Calculated properties

According to r²SCAN, BAs (F-43m) at 3.12% Se occupancy of the As site (1.1×10²¹ Se atoms per cm³) (neutral dopants on a regular lattice, r2SCAN cell of the dopant-free crystal, SOC off) (remark: the same calculation in HSE06 missed its lab check) has a Fermi level position with respect to the valence band edge (E_F − E_v) of 1.625 eV, an optical effective mass of electrons m*_opt of 0.393 m₀ and an unscreened free-carrier plasma energy of 2.00 eV.

At the TASK level, interstitial In near the interface of amorphous SiO2 on amorphous InGaZnO4 (model 2) (0.6 Å inside a-SiO2 from interface 1, O coordination number 6 (q = +3) and 6 (q = +1)) (remark: one site in one model; shallow levels aren't counted; includes a wider rearrangement of the stack) shows a lowest-formation-energy charge state with the Fermi level at the valence band edge of amorphous InGaZnO4 of 3 e and a defect charge state with the Fermi level at the conduction band edge of amorphous InGaZnO4 of 1 e.

At the r²SCAN level, vacancy-mediated germanium diffusion in vanadium nitride VN [P-6m2] (occupying the V lattice site, associated with a missing V atom) (remark: not checked against measurements; a structure wasn't relaxed in its final electronic state; activation energies built on it missed their lab check) shows a migration energy in the (001) plane of 2.62 eV, an upper bound on the 3D migration barrier of 3.01 eV and a highest saddle-point energy for solute jumps, relative to the most stable solute–vacancy pair of 0.51 eV.

At the RPBE//r2SCAN+rVV10 level, the reaction GaCl3(PEt3)2* + 3 H* (on O) → Ga vacancy holding 3 H + GaCl3(PEt3)2(g) at a top Ga atom (originally bonded to 3 O) on clean (010) facet of β-Ga2O3 (1.37 nm² surface cell) (remark: not checked against measurements; a state may be metastable; crowded by its periodic images; the surface is metastable, as it has a lower form) shows an etch product desorption energy of -0.85 eV.

At the PBEsol on HSE06 geometries level, F on C's site next to Ti on Si's site in 4H-SiC [P63mc] (4H polytype, charge 0, spin 1/2, on the hexagonal site of Si and the quasi-cubic site of C, about Cs symmetry, nucleus: Ti with 3 C at 1.99 to 2.08 Å and 1 F at 2.02 Å, part of the defect and with the most spin) (remark: not checked against measurements) shows a ⁴⁷Ti QCC of 24.4 MHz.

At the HSE06-D3(BJ)//r2SCAN+rVV10 with a ωB97M-V cluster correction level, the etch step (*Ge)SiH2Cl + H(g) → *Ge• + SiH3Cl(g) (H• breaking the last Si-Ge back bond, from the Si side) on Ge(111) with one H on each top Ge atom (1.25 nm² surface cell) (remark: not checked against measurements) shows an E_ads of the reactant prior to reaction (more negative = stronger binding) of 0.03 eV, a reaction energy from the separated reactants to the separated products of -1.07 eV, an energy of the adsorbed product state with respect to the separated reactants of -1.41 eV and an energy of the desorbed gaseous product relative to its adsorbed state of 0.34 eV.

According to r2SCAN+rVV10, a gain peak (mostly the N-H stretch of weakly hydrogen-bonded NH2 bonded to Hf and Si) in the infrared difference spectrum (after less before, reacting groups only, field normal to the surface, 20 cm-1 line width) of the step N-H* + Hf(NEtMe)4 → N-Hf(NEtMe)3* + HNEtMe on (101)-oriented alpha-cristobalite SiO2 with 4.9 surface NH2 sites per nm² (cell area 1.6 nm²) (remark: such values missed their lab check in r2SCAN+rVV10; one of several forms of this termination; the product may have lower forms) has a harm. freq. of 3447 cm⁻¹.

According to GGA-PBEsol, diffusion of the Zr_Ni-V_Ni complex in Ni (path: the lowest for long-range travel) has a barrier height for migration of 1.36 eV.

At the optB88-vdW//rev-vdW-DF2 level, RuCl2(CO)3 adsorbed on Zn-precovered Ru(0001) with 15.7 Zn atoms per nm² (surface cell area 1.59 nm²) (remark: the same calculation in rev-vdW-DF2 missed its lab check on clean surfaces; it may split as it lands) shows a ΔE_ads (negative for stable adsorption) of -2.33 eV.

At the LDA level, monolayer NbOBr2 (NbOI2 type) (at +2% strain along the metal-oxygen chain axis with the other axis held, uniform polarization reversal at fixed lattice) (remark: not checked against measurements) shows a polarisation switching barrier of 23.53 meV per 8-atom cell.

At the DD-r2SCAN level, a carbon substitutional on oxygen neighboring hydrogen in an interstitial position (C_O–H_i) in alpha-Al2O3 [R-3c] (total spin moment of 0 μB in the +1 charge state and 1 μB in the 0 charge state) (remark: a lower electronic state was found; such values missed their lab check) shows a vertical photoluminescence energy for electron capture at charge +1 of 1.55 eV, a vertical photoionisation energy for electron release from charge state 0 of 8.75 eV, a vertical transition energy for radiative hole capture, initial charge state 0 of 1.40 eV and a vertical hole photoionization energy of the defect in charge state +1 of 8.60 eV.

According to HSE06 on r2SCAN geometries, an O atom (bonded to 3 In; 3.65 Å from the defect) at interstitial H (charge -1; as a hydroxyl; nearest metals Zn at 2.6 Å, Ga at 2.7 Å, In at 2.7 Å, In at 2.7 Å and Zn at 3.1 Å) in amorphous oxide with a metal composition of In:Ga:Zn = 2:1:1 (remark: such values missed their lab check; a learned potential made the glass; it may ionize in a larger cell; metals trap two of the electrons, and in HSE06 such forms are almost never as stable as charge +1) has an electric quadrupole coupling constant C_Q of the O-17 nucleus of 4.44 MHz.

According to HISS, an indium substitutional on gallium neighboring the nitrogen self-interstitial (In_Ga–N_i) in gallium nitride GaN (μ_tot(q = +1) = 2 μB, μ_tot(q = 0) = 1 μB, q = 0 in a metastable atomic configuration) (remark: the pair isn't bound at some charges; such barriers missed their lab check, and real ones can be far lower) has a height of the crossing point above the initial-state minimum in the configuration coordinate diagram, hole capture at q = 0 of 0.46 eV and a hole capture barrier from Marcus theory (initial charge state 0) of 0.48 eV.

According to r2SCAN+rVV10//rev-vdW-DF2, the surface reaction SiH3N(CH3)2* → SiH2N(CH3)2* + H* on silicon-terminated CoSi2(111) precovered with 0.7 iPr-dad/nm² (1.49 nm² cell, iPr-dad: 1,4-diisopropyl-1,4-diazabutadiene) (remark: the same calculation in rev-vdW-DF2 missed its lab check on clean surfaces' barriers; it may split as it lands; the saddle is mainly another motion than the bond's breaking) has an activation energy from the adsorbed reactant of 0.52 eV.

According to HSE, a silver substitutional on zinc neighboring a vacancy on the zinc sublattice (Ag_Zn–V_Zn) in zinc oxide ZnO (charge +1, spin 1, about C1 symmetry, nucleus: O with 3 Zn at 2.01 Å, with the most spin) (remark: the ground state is unsure) has an isotropic hyperfine interaction with the oxygen-17 nucleus of -27.0 MHz, a ¹⁷O anisotropic hfi parameter (A∥ − a)/2 of -63.4 MHz, an oxygen-17 quadrupole coupling constant (QCC) of -13.5 MHz, an EFG asymmetry parameter η of 0.02, a net spin within the atom's Voronoi cell of 0.867 electrons and a s-orbital spin population in the atom's PAW sphere of 0.013 electrons.

According to RPBE on rescaled r2SCAN geometries, one additional O atom incorporated in an amorphous W2N matrix (in one cell, highest saddle point of the easiest endless diffusion path, with W neighbours at 1.92, 1.94, 2.19 and 2.23 Å, ZPE neglected) (remark: not checked against measurements; a cell of the glass isn't fully settled; the settled glass's own saddles weren't calculated, which makes the barrier unsure; for H in metallic glasses such barriers are mostly above the measured ones; a learned potential made the glass) has an activation energy for permeation per atom relative to triplet O2 gas of 0.30 eV.

At the rev-vdW-DF2//r2SCAN+rVV10 level, the etch step (*N)SiF3 + HCl(g) → *NH + SiClF3(g) (HCl breaking the last Si-N back bond; once the site has reacted with 2 HF) on amorphous Si3N4 with 4.3 NH2 and 4.3 NH per nm² (at the Si that starts bonded to F at 1.57, F at 1.58, F at 1.59 and N at 1.68 Å, whose 1.68 Å bond breaks, 1.16 nm² cell) (remark: r2SCAN+rVV10 missed its lab check on barriers; a higher saddle may lie on the way; a proton is already shared or passed in the adsorbed state; its edge-sharing tetrahedra may be unusually reactive; one patch of a glass that a learned potential made; one site of one small amorphous model; the reference surface relaxed to a lower form; the surface is metastable, as it has a lower form) shows an intrinsic activation barrier (referenced to the adsorbed reactants) of 3.10 eV.

According to HSE06 ΔSCF on r2SCAN geometries, Mg on Hf's site next to S on O's site in monoclinic HfO2 [P21/c] (charge -2, on the O site with 3 Hf at 2.04 to 2.14 Å, atom: S with 1 Mg at 2.32 Å, 4 Hf at 2.39 to 3.12 Å and 6 O at 2.74 to 2.94 Å, part of the defect) (remark: such values missed their lab check, which had only other elements) has a S 2p XPS chemical shift vs. S on the O site (q = 0) of -0.82 eV.

At the r2SCAN+rVV10 level, RP Ca5Zr4O13 (stress-free, space group Cmc21) (remark: not checked against measurements) shows an average distance from Ca to its bonded neighbors of 2.406 Å, a min. Ca bond length of 2.251 Å, a Ca effective coordination number of 5.9, a maximum Ca displacement from the ideal position of 0.43 Å, an average distance from Zr to its bonded neighbors of 2.099 Å and a min. Zr bond length of 2.070 Å.

According to LAK ΔSCF on r2SCAN geometries, the nearest metal to an H on metal at an O vacancy holding two H (charge 0) in a-GaZnO (Ga:Zn = 1:1) (remark: not checked against measurements; a learned potential made the glass; some sites include a lasting rearrangement of the glass) has a ΔE_B(Ga 2p) relative to the Ga average in the defect-free film (mean of 9 sites where the atom is Ga) of 0.00 eV, a minimum Ga 2p core-level binding-energy shift over 9 Ga sites (relative to the Ga mean in the defect-free film) of -0.57 eV, a Ga 2p chemical shift with respect to the average Ga 2p binding energy in the defect-free film, highest of 9 sites where that atom is gallium of 0.41 eV, a 1σ spread of the Ga 2p core-level binding-energy shift over 9 sites where that atom is Ga of 0.35 eV, a site-averaged gallium 2p core-electron binding energy shift (ΔCEBE) for the 6 sites bonded to 3 oxygen and 1 hydrogen atoms, relative to the gallium mean in the defect-free film of -0.13 eV and a site-averaged gallium 2p core-electron binding energy shift (ΔCEBE) for the 3 sites bonded to 4 oxygen and 1 hydrogen atoms, relative to the gallium mean in the defect-free film of 0.27 eV.

At the r²SCAN level, Ar diffusion along the Σ5 (310)[001] symmetric tilt grain boundary in fcc Rh (remark: this method missed its lab check) shows a segregation energy, E_seg, with respect to the most stable bulk site in Rh (negative for attraction) of -2.09 eV.

According to r²SCAN, a copper substitutional on yttrium (Cu_Y) in YAG (Y3Al5O12) (remark: this charge state isn't settled) has a nearest-neighbour Cu–O distance, charge state +3 of 1.87 Å, a Cu off-site displacement, q = +3 of 0.97 Å, a nearest-neighbour Cu–O distance, charge state +1 of 1.85 Å, a Cu off-site displacement, q = +1 of 0.94 Å, a nearest-neighbour Cu–O distance, charge state 0 of 1.86 Å and a Cu off-site displacement, q = 0 of 0.90 Å.

According to rev-vdW-DF2, Al(CH3O)* on Al-terminated D0₂₃ (tI16) ZrAl3(110) (remark: this method missed its lab check) has a formation energy relative to Al(s), CH4(g), H2O(g) and H2(g) of -0.16 eV.

According to r²SCAN, a Zn atom (bonded to 4 O at 1.92 to 2.10 Å) in a-InZnO (In:Zn = 1:1) (quenched, defect-free, sample ID 5) (remark: such values missed their lab check; a learned potential made the glass) has a ⁶⁷Zn quadrupole coupling constant (C_Q) of 18.5 MHz and an EFG asymmetry parameter η of 0.48.

At the r²SCAN level, platinum hopping between interstitial positions in nickel silicide Ni2Si [Pnma] (c > a > b) shows a net atomic charge of Pt from Bader analysis, lowest-energy state of -0.95 e, a Pt magnetic moment in the lowest-energy configuration of 0 Bohr magnetons, a relaxation volume in the lowest-energy state of 23.4 Å3, a minimum Pt-Si distance in the ground state of 2.41 Å and a minimum Pt-Ni distance in the ground state of 2.65 Å.

At the DD-PBE0 level, O vacancy in amorphous In–Zn–O with a cation ratio In:Zn of 5:1 (E_F = E_C, 21 sampled sites capable of trapping electrons) (remark: a learned potential made the glass; not checked against measurements) shows a percentage of sites with q = +2 as the lowest-energy charge state of 81 % and a percentage of sites with q = 0 as the lowest-energy charge state of 19 %.

At the PBEsol ΔSCF on HSE06 geometries level, a Si atom (bonded to 2 O at 1.64 to 1.66 Å, 1 Si at 2.31 Å and 1 Ge at 2.33 Å; bonded to the added O; 0.8 Å into the Si0.5Ge0.5 from the Si0.5Ge0.5/SiO2 interface at the channel's upper face) at a Si dangling bond (backed by one Ge, one O and one Si) with added OH (charge 0; 0.2 Å into the amorphous SiO2 from the Si0.5Ge0.5/SiO2 interface at the channel's upper face) in a stack of HfO2/SiO2 on strained Si0.5Ge0.5(001) with the in-plane lattice constant of Si (remark: atoms' shifts narrowly missed their lab check; one small model of the interface; the alloy is an ordered stand-in; the frozen core made Si's shifts 12% too large in test molecules) shows a Si 2p binding energy shift referenced to the average in the interior of defect-free Si0.5Ge0.5 of 1.30 eV, a Si 2p binding energy shift due to initial-state effects, relative to the line averaged over the Si0.5Ge0.5 interior before the defect is introduced of 0.54 eV and a Si 2p final-state shift vs. the average peak position in the interior of the pristine Si0.5Ge0.5 of 0.76 eV.

According to HSE, F on O's site next to a vacancy of O in ZrSiO4 [I41/amd] (in the lowest form on its migration path) (remark: a rival form or path lies close; not checked against measurements) has a lowest eigenvalue of the elastic dipole tensor in charge state +1, with the Fermi level at the VBM (positive for lattice expansion) of -8.0 eV, a median eigenvalue of P_ij for q = +1 and E_F = E_v (positive = lattice expansion) of -3.6 eV and a largest principal value of the elastic dipole tensor in charge state +1 with the Fermi level at the VBM (positive for lattice expansion) of 0.0 eV.

According to LC-ωPBE-D3(BJ)/SMD//B3LYP-D4, the aqueous cleavage of the Y-O bond of Y(OH)2(H2O)-OSi(OH)3 (a cluster model of a silicate of Y) by H2O2 (keeping its O-O bond) (3 further explicit waters, etchant at 1 mol/L, a path on which the metal first binds the new group) (remark: this method missed its lab check; the change with temperature is unreliable; the metal has fewer neighbors than in many solids, so may react far more easily than its film; the metal may hold too few waters; ωB97M-V's barriers on metals are below measured ones; forms with a further bridge, which can be much lower, were left out) has a log10 of the Eyring rate constant per bond (s⁻¹) at 80 °C and 1 M etchant of 7.6.

According to PBE0-D4//rev-vdW-DF2, solid Hf(C7H13N2)2(NEt2)2 (C7H13N2 has SMILES CN=C(C)C=C(C)[N-]C) (molecular solid, space group: P21/c, formula units per primitive cell: 4, packing: hypothetical, from the Zr analog) (remark: the same calculation in rev-vdW-DF2 missed its lab check on differences between like compounds) has a static sublimation energy without vibrational contributions of 119.3 kJ mol⁻¹, a molar enthalpy of sublimation at T = 298 K, taken as the electronic sublimation energy minus 2RT of 114.4 kJ mol⁻¹ and a D4 London dispersion contribution to the sublimation energy (no vibrations) of 140.6 kJ mol⁻¹.

At the RPBE//r2SCAN+rVV10 level, the reaction AsH3(g) → AsH2* + H* (dissociative adsorption; AsH2 goes to the Al atom and H to the As atom) at two bonded surface atoms (bare Al and bare As) on clean GaAs (110) (1.35 nm² surface cell) (remark: not checked against measurements) shows an adsorption energy before reaction, E(adsorbed) − E(separated) of -0.21 eV, a ΔE_rxn from the separated reactants to the product of 0.24 eV and an energy of the product at the best site found, relative to the separated reactants of -0.32 eV.

At the transition-state theory on PBEsol level, an In monomer at a close-packed step on Ta(110) (remark: the same calculation in r2SCAN+rVV10 missed its lab check on barriers) shows a terrace hopping rate per path at 25 °C of 9.6e+09 s⁻¹ and a terrace hopping rate per path at 100 °C of 2.6e+10 s⁻¹.